{"formula": "α-AlF3(01-12) at its sixfold-coordinated site", "case": "reaction Al(DME)* + 3 F* → Al vacancy + AlF3(DME)(g) (DME = 1,2-dimethoxyethane) at a top Al atom (originally bonded to 6 F), 1.92 nm² surface cell", "xc": "HSE06-D3(BJ)//r²SCAN+rVV10", "remark": "not checked against measurements", "energy change on desorption of the etch product [eV]": 6.12}
{"formula": "m-ZrO2(-111) fluorinated to 18.0 F per nm²", "case": "reaction ZrI2* + 2 F* → Zr vacancy + ZrF2I2(g) at a top Zr atom (originally bonded to 6 F; already out on the surface, 6.4 Å from its lattice site), 1.33 nm² supercell with the surface rebuilt", "xc": "rev-vdW-DF2//r²SCAN+rVV10", "remark": "not checked against measurements; a state may be metastable; the surface has many rebuilt forms, and lower ones may exist; the surface is metastable, as it has a lower form", "energy change on desorption of the etch product [eV]": 1.94}